Relaxed structures from a DFT study of SiH4 adsorbed on Ru(10-15) precovered with 8.9 O per nm²

They can include metastable forms and reference structures, such as a clean host or a free molecule. Learned potentials proposed many of the starting structures, and made any amorphous part.

A slab (H4O12Ru80Si), relaxed in rev-vdW-DF2 with the first 40 atoms held:
97
Lattice="12.5651 0 0 -1.1695 10.7792 0 0 0 25" pbc="T T F"
Ru 6.883 0.747 6
Ru 6.591 3.442 6
Ru 6.299 6.136 6
Ru 6.006 8.831 6
Ru 0.308 0.034 6.134
Ru 0.016 2.728 6.134
Ru -0.276 5.423 6.134
Ru -0.569 8.118 6.134
Ru 4.544 1.856 6.803
Ru 4.252 4.551 6.803
Ru 3.96 7.246 6.803
Ru 3.667 9.941 6.803
Ru 10.535 1.143 6.937
Ru 10.242 3.838 6.937
Ru 9.95 6.533 6.937
Ru 9.657 9.227 6.937
Ru 2.498 0.271 7.607
Ru 2.205 2.966 7.607
Ru 1.913 5.661 7.607
Ru 1.621 8.355 7.607
Ru 8.196 2.252 7.741
Ru 7.903 4.947 7.741
Ru 7.611 7.642 7.741
Ru 7.318 10.337 7.741
Ru 0.159 1.381 8.411
Ru -0.134 4.075 8.411
Ru -0.426 6.77 8.411
Ru -0.718 9.465 8.411
Ru 6.149 0.667 8.544
Ru 5.857 3.362 8.544
Ru 5.564 6.057 8.544
Ru 5.272 8.752 8.544
Ru 10.385 2.49 9.214
Ru 10.092 5.185 9.214
Ru 9.8 7.88 9.214
Ru 9.508 10.574 9.214
Ru 3.81 1.777 9.348
Ru 3.518 4.471 9.348
Ru 3.225 7.166 9.348
Ru 2.933 9.861 9.348
Ru 8.391 0.913 10.038
Ru 8.038 3.605 9.982
Ru 7.779 6.302 10.004
Ru 7.458 8.982 9.981
Ru 1.778 0.17 10.143
Ru 1.459 2.89 10.108
Ru 1.189 5.553 10.132
Ru 0.871 8.288 10.105
Ru 5.969 2.013 10.817
Ru 5.666 4.693 10.819
Ru 5.365 7.408 10.822
Ru 5.096 10.098 10.814
Ru 11.701 3.998 10.899
Ru 11.406 6.697 10.949
Ru 11.11 9.396 10.896
Ru 11.957 1.301 10.995
Ru 3.964 0.417 11.596
Ru 3.692 3.128 11.628
Ru 3.371 5.804 11.591
Ru 3.106 8.521 11.632
Ru 8.788 10.54 11.75
Ru 9.672 2.378 11.753
Ru 9.398 5.134 11.814
Ru 9.11 7.791 11.824
Ru 1.043 6.886 12.326
Ru 1.6 1.489 12.358
Ru 7.557 0.823 12.464
Ru 7.209 3.493 12.501
Ru 1.266 4.297 12.45
Ru 6.929 6.206 12.486
Ru 6.628 8.918 12.496
Ru 0.684 9.687 12.459
O 9.032 3.648 13.166
Ru 11.657 5.457 13.216
Ru 11.365 7.968 13.237
O 8.443 9.176 13.174
Ru 11.001 10.774 13.228
Ru 11.869 2.646 13.256
O 2.549 2.952 13.26
O 8.7 6.399 13.262
O 1.969 8.343 13.274
Ru 5.376 1.924 13.368
Ru 5.081 4.662 13.378
Ru 4.795 7.321 13.378
Ru 4.498 10.054 13.37
O 0.282 4.115 14.194
O -0.329 9.566 14.185
H 10.762 2.919 14.493
H 9.968 10.433 14.565
O 5.49 0.597 14.741
O 5.145 3.284 14.701
O 4.857 5.984 14.744
O 11.366 6.69 14.653
O 4.569 8.682 14.704
Si 10.858 1.25 14.982
H 9.37 1.098 15.066
H 11.441 1.328 16.349

A slab (H4O12Ru80Si), relaxed in rev-vdW-DF2 with the first 40 atoms held:
97
Lattice="12.5651 0 0 -1.1695 10.7792 0 0 0 25" pbc="T T F"
Ru 6.883 0.747 6
Ru 6.591 3.442 6
Ru 6.299 6.136 6
Ru 6.006 8.831 6
Ru 0.308 0.034 6.134
Ru 0.016 2.728 6.134
Ru -0.276 5.423 6.134
Ru -0.569 8.118 6.134
Ru 4.544 1.856 6.803
Ru 4.252 4.551 6.803
Ru 3.96 7.246 6.803
Ru 3.667 9.941 6.803
Ru 10.535 1.143 6.937
Ru 10.242 3.838 6.937
Ru 9.95 6.533 6.937
Ru 9.657 9.227 6.937
Ru 2.498 0.271 7.607
Ru 2.205 2.966 7.607
Ru 1.913 5.661 7.607
Ru 1.621 8.355 7.607
Ru 8.196 2.252 7.741
Ru 7.903 4.947 7.741
Ru 7.611 7.642 7.741
Ru 7.318 10.337 7.741
Ru 0.159 1.381 8.411
Ru -0.134 4.075 8.411
Ru -0.426 6.77 8.411
Ru -0.718 9.465 8.411
Ru 6.149 0.667 8.544
Ru 5.857 3.362 8.544
Ru 5.564 6.057 8.544
Ru 5.272 8.752 8.544
Ru 10.385 2.49 9.214
Ru 10.092 5.185 9.214
Ru 9.8 7.88 9.214
Ru 9.508 10.574 9.214
Ru 3.81 1.777 9.348
Ru 3.518 4.471 9.348
Ru 3.225 7.166 9.348
Ru 2.933 9.861 9.348
Ru 8.331 0.902 9.991
Ru 8.06 3.599 10.015
Ru 7.775 6.301 10
Ru 7.468 8.99 9.999
Ru 1.774 0.19 10.135
Ru 1.468 2.884 10.114
Ru 1.181 5.581 10.095
Ru 0.887 8.282 10.104
Ru 5.952 2.005 10.819
Ru 5.691 4.719 10.789
Ru 5.404 7.398 10.791
Ru 5.083 10.094 10.818
Ru 11.97 1.307 10.935
Ru 11.088 9.393 10.917
Ru 11.672 3.985 10.959
Ru 11.408 6.688 10.954
Ru 3.932 0.423 11.589
Ru 3.626 3.106 11.572
Ru 3.369 5.814 11.58
Ru 3.041 8.543 11.576
Ru 9.68 2.409 11.828
Ru 9.373 5.108 11.816
Ru 9.1 7.805 11.832
Ru 8.824 10.497 11.834
Ru 1.692 1.572 12.332
Ru 0.758 9.582 12.346
Ru 1.321 4.236 12.391
Ru 1.078 6.939 12.37
Ru 7.473 0.809 12.512
Ru 7.174 3.498 12.511
Ru 6.638 8.91 12.501
Ru 6.858 6.199 12.603
O 9.303 1.008 13.228
O 8.952 3.693 13.206
O 8.737 6.396 13.208
Ru 11.391 7.986 13.223
O 8.448 9.102 13.241
Ru 11.094 10.745 13.187
Ru 11.924 2.696 13.284
Ru 5.011 4.676 13.322
Ru 11.589 5.45 13.259
Ru 4.741 7.303 13.313
Ru 5.272 1.939 13.364
Ru 4.407 10.01 13.36
H 1.945 3.901 13.925
H 1.652 7.364 13.912
O 0.673 1.488 14.049
O -0.219 9.508 14.105
Si 1.887 5.648 14.289
O 11.191 3.889 14.434
O 5.964 6.107 14.434
O 11.262 6.766 14.645
O 5.224 0.562 14.691
O 4.999 3.321 14.666
H 3.338 5.758 14.733
O 4.453 8.61 14.67
H 1.103 5.584 15.558

A slab (H4O12Ru80Si), relaxed in rev-vdW-DF2 with the first 40 atoms held:
97
Lattice="12.5651 0 0 -1.1695 10.7792 0 0 0 25" pbc="T T F"
Ru 6.883 0.747 6
Ru 6.591 3.442 6
Ru 6.299 6.136 6
Ru 6.006 8.831 6
Ru 0.308 0.034 6.134
Ru 0.016 2.728 6.134
Ru -0.276 5.423 6.134
Ru -0.569 8.118 6.134
Ru 4.544 1.856 6.803
Ru 4.252 4.551 6.803
Ru 3.96 7.246 6.803
Ru 3.667 9.941 6.803
Ru 10.535 1.143 6.937
Ru 10.242 3.838 6.937
Ru 9.95 6.533 6.937
Ru 9.657 9.227 6.937
Ru 2.498 0.271 7.607
Ru 2.205 2.966 7.607
Ru 1.913 5.661 7.607
Ru 1.621 8.355 7.607
Ru 8.196 2.252 7.741
Ru 7.903 4.947 7.741
Ru 7.611 7.642 7.741
Ru 7.318 10.337 7.741
Ru 0.159 1.381 8.411
Ru -0.134 4.075 8.411
Ru -0.426 6.77 8.411
Ru -0.718 9.465 8.411
Ru 6.149 0.667 8.544
Ru 5.857 3.362 8.544
Ru 5.564 6.057 8.544
Ru 5.272 8.752 8.544
Ru 10.385 2.49 9.214
Ru 10.092 5.185 9.214
Ru 9.8 7.88 9.214
Ru 9.508 10.574 9.214
Ru 3.81 1.777 9.348
Ru 3.518 4.471 9.348
Ru 3.225 7.166 9.348
Ru 2.933 9.861 9.348
Ru 8.33 0.902 9.992
Ru 8.058 3.602 10.02
Ru 7.778 6.3 10
Ru 7.47 8.99 9.998
Ru 1.775 0.188 10.133
Ru 1.472 2.878 10.109
Ru 1.175 5.58 10.088
Ru 0.889 8.281 10.103
Ru 5.952 2.006 10.823
Ru 5.683 4.713 10.797
Ru 5.403 7.398 10.789
Ru 5.085 10.095 10.818
Ru 11.968 1.306 10.935
Ru 11.088 9.39 10.916
Ru 11.666 3.983 10.955
Ru 11.414 6.686 10.959
Ru 3.932 0.424 11.591
Ru 3.624 3.107 11.578
Ru 3.366 5.816 11.566
Ru 3.043 8.549 11.576
Ru 9.68 2.409 11.824
Ru 9.377 5.11 11.813
Ru 9.102 7.807 11.83
Ru 8.826 10.497 11.833
Ru 1.687 1.564 12.329
Ru 0.754 9.577 12.345
Ru 1.304 4.208 12.378
Ru 1.089 6.942 12.369
Ru 7.476 0.812 12.513
Ru 7.164 3.503 12.522
Ru 6.642 8.909 12.5
Ru 6.862 6.198 12.6
O 9.306 1.011 13.227
O 8.949 3.695 13.201
O 8.743 6.397 13.207
Ru 11.403 7.98 13.232
O 8.453 9.103 13.242
Ru 11.096 10.737 13.188
Ru 11.919 2.689 13.286
Ru 11.6 5.451 13.265
Ru 4.758 7.329 13.321
Ru 5.272 1.947 13.367
Ru 4.992 4.706 13.358
Ru 4.411 10.016 13.361
H 1.876 3.832 13.911
H 1.71 7.352 13.892
O 0.669 1.482 14.05
Si 2.089 5.609 14.129
O -0.214 9.508 14.112
O 11.186 3.889 14.429
O 6.021 6.134 14.433
H 3.648 5.556 14.458
O 5.25 0.567 14.694
O 5.009 3.292 14.68
O 11.339 6.756 14.665
O 4.465 8.628 14.682
H 1.625 5.611 15.548

A slab (H4O12Ru80Si), relaxed in rev-vdW-DF2 with the first 40 atoms held:
97
Lattice="12.5651 0 0 -1.1695 10.7792 0 0 0 25" pbc="T T F"
Ru 6.883 0.747 6
Ru 6.591 3.442 6
Ru 6.299 6.136 6
Ru 6.006 8.831 6
Ru 0.308 0.034 6.134
Ru 0.016 2.728 6.134
Ru -0.276 5.423 6.134
Ru -0.569 8.118 6.134
Ru 4.544 1.856 6.803
Ru 4.252 4.551 6.803
Ru 3.96 7.246 6.803
Ru 3.667 9.941 6.803
Ru 10.535 1.143 6.937
Ru 10.242 3.838 6.937
Ru 9.95 6.533 6.937
Ru 9.657 9.227 6.937
Ru 2.498 0.271 7.607
Ru 2.205 2.966 7.607
Ru 1.913 5.661 7.607
Ru 1.621 8.355 7.607
Ru 8.196 2.252 7.741
Ru 7.903 4.947 7.741
Ru 7.611 7.642 7.741
Ru 7.318 10.337 7.741
Ru 0.159 1.381 8.411
Ru -0.134 4.075 8.411
Ru -0.426 6.77 8.411
Ru -0.718 9.465 8.411
Ru 6.149 0.667 8.544
Ru 5.857 3.362 8.544
Ru 5.564 6.057 8.544
Ru 5.272 8.752 8.544
Ru 10.385 2.49 9.214
Ru 10.092 5.185 9.214
Ru 9.8 7.88 9.214
Ru 9.508 10.574 9.214
Ru 3.81 1.777 9.348
Ru 3.518 4.471 9.348
Ru 3.225 7.166 9.348
Ru 2.933 9.861 9.348
Ru 8.35 0.901 10.007
Ru 8.057 3.603 10.005
Ru 7.756 6.301 9.997
Ru 7.462 8.983 9.999
Ru 1.766 0.18 10.095
Ru 1.47 2.887 10.09
Ru 1.181 5.593 10.095
Ru 0.898 8.277 10.133
Ru 5.965 2.012 10.799
Ru 5.68 4.712 10.799
Ru 5.396 7.407 10.804
Ru 5.099 10.087 10.802
Ru 11.396 6.679 10.939
Ru 11.101 9.394 10.938
Ru 11.967 1.307 10.993
Ru 11.676 3.983 10.993
Ru 3.937 0.425 11.574
Ru 3.654 3.124 11.585
Ru 3.355 5.82 11.58
Ru 3.053 8.511 11.582
Ru 9.665 2.41 11.813
Ru 9.378 5.111 11.824
Ru 9.113 7.804 11.837
Ru 8.796 10.492 11.822
Ru 1.661 1.502 12.348
Ru 1.36 4.28 12.348
Ru 1.144 6.922 12.322
Ru 0.847 9.653 12.322
Ru 7.444 0.805 12.508
Ru 7.16 3.505 12.501
Ru 6.903 6.207 12.508
Ru 6.599 8.893 12.518
O 9.229 1.006 13.191
O 8.943 3.688 13.193
O 8.724 6.399 13.235
Ru 11.399 8.054 13.16
O 8.425 9.096 13.229
Ru 5.295 1.939 13.349
Ru 5.011 4.644 13.35
Ru 11.634 5.334 13.285
Ru 11.045 10.762 13.286
Ru 11.934 2.658 13.383
Ru 4.69 7.326 13.35
Ru 4.39 10.009 13.351
H 2.305 1.235 13.89
H 1.932 4.677 13.891
O 0.11 6.783 14.031
O -0.195 9.568 14.032
Si 1.825 2.924 14.235
O 11.297 1.051 14.412
O 10.969 4.092 14.411
O 5.226 0.573 14.687
O 4.983 3.273 14.7
O 4.659 5.955 14.696
O 4.354 8.649 14.694
H 0.34 2.764 14.877
H 2.613 3.009 15.489

A slab (H4O12Ru80Si), relaxed in rev-vdW-DF2 with the first 40 atoms held:
97
Lattice="12.5651 0 0 -1.1695 10.7792 0 0 0 25" pbc="T T F"
Ru 6.883 0.747 6
Ru 6.591 3.442 6
Ru 6.299 6.136 6
Ru 6.006 8.831 6
Ru 0.308 0.034 6.134
Ru 0.016 2.728 6.134
Ru -0.276 5.423 6.134
Ru -0.569 8.118 6.134
Ru 4.544 1.856 6.803
Ru 4.252 4.551 6.803
Ru 3.96 7.246 6.803
Ru 3.667 9.941 6.803
Ru 10.535 1.143 6.937
Ru 10.242 3.838 6.937
Ru 9.95 6.533 6.937
Ru 9.657 9.227 6.937
Ru 2.498 0.271 7.607
Ru 2.205 2.966 7.607
Ru 1.913 5.661 7.607
Ru 1.621 8.355 7.607
Ru 8.196 2.252 7.741
Ru 7.903 4.947 7.741
Ru 7.611 7.642 7.741
Ru 7.318 10.337 7.741
Ru 0.159 1.381 8.411
Ru -0.134 4.075 8.411
Ru -0.426 6.77 8.411
Ru -0.718 9.465 8.411
Ru 6.149 0.667 8.544
Ru 5.857 3.362 8.544
Ru 5.564 6.057 8.544
Ru 5.272 8.752 8.544
Ru 10.385 2.49 9.214
Ru 10.092 5.185 9.214
Ru 9.8 7.88 9.214
Ru 9.508 10.574 9.214
Ru 3.81 1.777 9.348
Ru 3.518 4.471 9.348
Ru 3.225 7.166 9.348
Ru 2.933 9.861 9.348
Ru 8.346 0.902 9.998
Ru 8.069 3.597 10.016
Ru 7.75 6.296 10
Ru 7.469 8.997 9.997
Ru 1.781 0.2 10.129
Ru 1.477 2.882 10.105
Ru 1.168 5.583 10.095
Ru 0.911 8.263 10.144
Ru 5.968 2.011 10.805
Ru 5.673 4.712 10.813
Ru 5.384 7.399 10.813
Ru 5.093 10.093 10.805
Ru 11.978 1.305 10.914
Ru 11.387 6.693 10.917
Ru 11.098 9.392 10.934
Ru 11.699 3.993 10.989
Ru 3.928 0.428 11.6
Ru 3.66 3.09 11.587
Ru 3.407 5.824 11.625
Ru 3.067 8.53 11.601
Ru 9.677 2.411 11.828
Ru 9.377 5.103 11.825
Ru 9.116 7.817 11.833
Ru 8.835 10.5 11.845
Ru 1.676 1.601 12.342
Ru 1.345 4.208 12.327
Ru 1.05 6.928 12.419
Ru 0.81 9.616 12.35
Ru 7.493 0.809 12.5
Ru 7.192 3.504 12.499
Ru 6.901 6.208 12.512
Ru 6.638 8.905 12.495
O 9.304 1.008 13.232
Ru 11.966 2.666 13.197
O 8.986 3.696 13.236
Ru 11.619 5.341 13.225
O 8.713 6.405 13.219
Ru 11.386 8.072 13.173
Ru 11.139 10.748 13.176
O 2.317 5.627 13.289
O 8.452 9.1 13.251
Ru 5.309 1.929 13.363
Ru 5.065 4.606 13.371
Ru 4.769 7.378 13.37
Ru 4.434 10.028 13.361
O 0.751 1.482 14.083
O 0.034 6.818 14.14
O -0.157 9.525 14.096
H 11.061 2.323 14.612
H 10.606 5.463 14.567
O 5.29 0.575 14.709
O 5.049 3.262 14.724
O 4.849 5.986 14.683
O 4.495 8.684 14.732
Si 11.14 3.926 15.186
H 9.8 3.767 15.823
H -0.397 4.048 16.257

A slab (H4O12Ru80Si), relaxed in rev-vdW-DF2 with the first 40 atoms held:
97
Lattice="12.5651 0 0 -1.1695 10.7792 0 0 0 25" pbc="T T F"
Ru 6.883 0.747 6
Ru 6.591 3.442 6
Ru 6.299 6.136 6
Ru 6.006 8.831 6
Ru 0.308 0.034 6.134
Ru 0.016 2.728 6.134
Ru -0.276 5.423 6.134
Ru -0.569 8.118 6.134
Ru 4.544 1.856 6.803
Ru 4.252 4.551 6.803
Ru 3.96 7.246 6.803
Ru 3.667 9.941 6.803
Ru 10.535 1.143 6.937
Ru 10.242 3.838 6.937
Ru 9.95 6.533 6.937
Ru 9.657 9.227 6.937
Ru 2.498 0.271 7.607
Ru 2.205 2.966 7.607
Ru 1.913 5.661 7.607
Ru 1.621 8.355 7.607
Ru 8.196 2.252 7.741
Ru 7.903 4.947 7.741
Ru 7.611 7.642 7.741
Ru 7.318 10.337 7.741
Ru 0.159 1.381 8.411
Ru -0.134 4.075 8.411
Ru -0.426 6.77 8.411
Ru -0.718 9.465 8.411
Ru 6.149 0.667 8.544
Ru 5.857 3.362 8.544
Ru 5.564 6.057 8.544
Ru 5.272 8.752 8.544
Ru 10.385 2.49 9.214
Ru 10.092 5.185 9.214
Ru 9.8 7.88 9.214
Ru 9.508 10.574 9.214
Ru 3.81 1.777 9.348
Ru 3.518 4.471 9.348
Ru 3.225 7.166 9.348
Ru 2.933 9.861 9.348
Ru 8.341 0.904 10.008
Ru 8.046 3.598 10.007
Ru 7.756 6.295 10.004
Ru 7.463 8.989 10.005
Ru 1.777 0.194 10.116
Ru 1.484 2.888 10.116
Ru 1.193 5.58 10.119
Ru 0.9 8.28 10.119
Ru 5.982 2.015 10.8
Ru 5.691 4.707 10.804
Ru 5.39 7.4 10.808
Ru 5.1 10.098 10.802
Ru 11.682 3.982 10.941
Ru 11.385 6.688 10.943
Ru 11.095 9.395 10.942
Ru 11.979 1.3 10.97
Ru 3.93 0.42 11.591
Ru 3.637 3.13 11.591
Ru 3.345 5.817 11.589
Ru 3.052 8.51 11.589
Ru 9.697 2.426 11.838
Ru 9.4 5.113 11.845
Ru 9.108 7.801 11.846
Ru 8.822 10.488 11.839
Ru 1.751 1.553 12.323
Ru 1.409 4.239 12.337
Ru 1.107 6.936 12.339
Ru 0.824 9.636 12.337
Ru 7.46 0.81 12.509
Ru 7.178 3.506 12.518
Ru 6.9 6.203 12.516
Ru 6.594 8.895 12.513
O 9.27 1.005 13.219
O 8.982 3.707 13.239
Ru 11.687 5.361 13.172
O 8.718 6.399 13.248
Ru 11.396 8.05 13.172
O 8.398 9.084 13.24
Ru 11.974 2.664 13.278
Ru 11.098 10.746 13.277
Ru 5.276 1.936 13.353
Ru 4.988 4.634 13.354
Ru 4.696 7.324 13.354
Ru 4.402 10.02 13.355
O 0.881 1.459 14.05
O 0.448 4.176 14.07
O 0.109 6.829 14.069
O -0.128 9.493 14.07
H 10.875 2.808 14.596
H 10.055 10.375 14.599
O 5.254 0.571 14.697
O 4.961 3.265 14.694
O 4.662 5.96 14.698
O 4.366 8.653 14.695
Si 11.007 1.197 15.127
H 9.624 1.049 15.645
H 11.979 1.303 16.245

A slab (H4O12Ru80Si), relaxed in rev-vdW-DF2 with the first 40 atoms held:
97
Lattice="12.5651 0 0 -1.1695 10.7792 0 0 0 25" pbc="T T F"
Ru 6.883 0.747 6
Ru 6.591 3.442 6
Ru 6.299 6.136 6
Ru 6.006 8.831 6
Ru 0.308 0.034 6.134
Ru 0.016 2.728 6.134
Ru -0.276 5.423 6.134
Ru -0.569 8.118 6.134
Ru 4.544 1.856 6.804
Ru 4.252 4.551 6.804
Ru 3.96 7.246 6.804
Ru 3.667 9.941 6.804
Ru 10.535 1.143 6.937
Ru 10.242 3.838 6.937
Ru 9.95 6.533 6.937
Ru 9.657 9.227 6.937
Ru 2.498 0.271 7.607
Ru 2.205 2.966 7.607
Ru 1.913 5.661 7.607
Ru 1.621 8.355 7.607
Ru 8.196 2.252 7.741
Ru 7.903 4.947 7.741
Ru 7.611 7.642 7.741
Ru 7.318 10.337 7.741
Ru 0.159 1.38 8.41
Ru -0.134 4.075 8.41
Ru -0.426 6.77 8.41
Ru -0.718 9.465 8.41
Ru 6.149 0.667 8.544
Ru 5.857 3.362 8.544
Ru 5.564 6.057 8.544
Ru 5.272 8.752 8.544
Ru 10.385 2.49 9.214
Ru 10.092 5.185 9.214
Ru 9.8 7.88 9.214
Ru 9.508 10.574 9.214
Ru 3.81 1.777 9.348
Ru 3.518 4.471 9.348
Ru 3.225 7.166 9.348
Ru 2.933 9.861 9.348
Ru 8.341 0.904 10.008
Ru 8.046 3.598 10.007
Ru 7.756 6.295 10.004
Ru 7.463 8.989 10.005
Ru 1.777 0.194 10.116
Ru 1.484 2.888 10.116
Ru 1.193 5.58 10.118
Ru 0.899 8.28 10.119
Ru 5.982 2.015 10.8
Ru 5.691 4.707 10.804
Ru 5.39 7.4 10.807
Ru 5.1 10.098 10.802
Ru 11.682 3.982 10.941
Ru 11.385 6.688 10.943
Ru 11.095 9.395 10.942
Ru 11.979 1.299 10.969
Ru 3.93 0.42 11.591
Ru 3.637 3.13 11.591
Ru 3.345 5.817 11.589
Ru 3.052 8.51 11.589
Ru 9.697 2.425 11.839
Ru 9.4 5.113 11.845
Ru 9.109 7.8 11.846
Ru 8.822 10.488 11.839
Ru 1.751 1.554 12.323
Ru 1.41 4.239 12.337
Ru 1.107 6.936 12.339
Ru 0.825 9.636 12.337
Ru 7.461 0.81 12.509
Ru 7.178 3.506 12.518
Ru 6.9 6.203 12.516
Ru 6.594 8.895 12.513
O 9.271 1.005 13.22
O 8.982 3.707 13.238
Ru 11.688 5.361 13.172
O 8.718 6.399 13.249
Ru 11.396 8.05 13.172
O 8.398 9.084 13.24
Ru 11.975 2.663 13.278
Ru 11.098 10.747 13.278
Ru 5.277 1.936 13.353
Ru 4.988 4.635 13.354
Ru 4.696 7.324 13.354
Ru 4.402 10.02 13.355
O 0.882 1.459 14.049
O 0.448 4.176 14.07
O 0.109 6.829 14.069
O -0.128 9.493 14.07
H 10.872 2.809 14.594
H 10.052 10.373 14.597
O 5.254 0.571 14.697
O 4.961 3.265 14.694
O 4.662 5.96 14.698
O 4.367 8.653 14.695
Si 11.008 1.196 15.128
H 9.627 1.048 15.651
H 11.981 1.303 16.245

A slab (O12Ru80), relaxed in rev-vdW-DF2 with the first 40 atoms held:
92
Lattice="12.5651 0 0 -1.1695 10.7792 0 0 0 25" pbc="T T F"
Ru 6.883 0.747 6
Ru 6.591 3.442 6
Ru 6.299 6.136 6
Ru 6.006 8.831 6
Ru 0.308 0.034 6.134
Ru 0.016 2.728 6.134
Ru -0.276 5.423 6.134
Ru -0.569 8.118 6.134
Ru 4.544 1.856 6.803
Ru 4.252 4.551 6.803
Ru 3.96 7.246 6.803
Ru 3.667 9.941 6.803
Ru 10.535 1.143 6.937
Ru 10.242 3.838 6.937
Ru 9.95 6.533 6.937
Ru 9.657 9.227 6.937
Ru 2.498 0.271 7.607
Ru 2.205 2.966 7.607
Ru 1.913 5.661 7.607
Ru 1.621 8.355 7.607
Ru 8.196 2.252 7.741
Ru 7.903 4.947 7.741
Ru 7.611 7.642 7.741
Ru 7.318 10.337 7.741
Ru 0.159 1.381 8.411
Ru -0.134 4.075 8.411
Ru -0.426 6.77 8.411
Ru -0.718 9.465 8.411
Ru 6.149 0.667 8.544
Ru 5.857 3.362 8.544
Ru 5.564 6.057 8.544
Ru 5.272 8.752 8.544
Ru 10.385 2.49 9.214
Ru 10.092 5.185 9.214
Ru 9.8 7.88 9.214
Ru 9.508 10.574 9.214
Ru 3.81 1.777 9.348
Ru 3.518 4.471 9.348
Ru 3.225 7.166 9.348
Ru 2.933 9.861 9.348
Ru 8.331 0.903 9.996
Ru 8.06 3.598 10.017
Ru 7.772 6.302 10.002
Ru 7.467 8.986 10.003
Ru 1.782 0.191 10.132
Ru 1.465 2.893 10.125
Ru 1.174 5.579 10.097
Ru 0.887 8.277 10.115
Ru 5.958 2.008 10.822
Ru 5.703 4.723 10.792
Ru 5.415 7.399 10.795
Ru 5.086 10.091 10.824
Ru 11.976 1.305 10.944
Ru 11.091 9.402 10.923
Ru 11.677 3.982 10.958
Ru 11.407 6.694 10.954
Ru 3.941 0.42 11.59
Ru 3.617 3.11 11.575
Ru 3.339 5.806 11.617
Ru 3.032 8.542 11.581
Ru 9.69 2.418 11.829
Ru 9.369 5.106 11.814
Ru 9.112 7.804 11.836
Ru 8.831 10.496 11.834
Ru 1.718 1.575 12.336
Ru 1.322 4.291 12.302
Ru 1.087 6.896 12.28
Ru 0.777 9.588 12.352
Ru 7.468 0.809 12.523
Ru 7.188 3.492 12.511
Ru 6.645 8.917 12.505
Ru 6.849 6.202 12.621
O 9.303 1.012 13.221
O 8.965 3.697 13.213
O 8.748 6.394 13.212
Ru 11.44 7.989 13.231
O 8.456 9.102 13.242
Ru 11.105 10.748 13.19
Ru 11.958 2.714 13.292
Ru 4.979 4.684 13.308
Ru 11.672 5.469 13.262
Ru 4.698 7.275 13.302
Ru 5.264 1.948 13.365
Ru 4.404 10.002 13.364
O 0.699 1.501 14.033
O -0.185 9.529 14.102
O 11.221 3.922 14.419
O 5.918 6.099 14.435
O 4.928 3.337 14.647
O 4.382 8.578 14.647
O 5.199 0.56 14.68
O 11.489 6.768 14.667
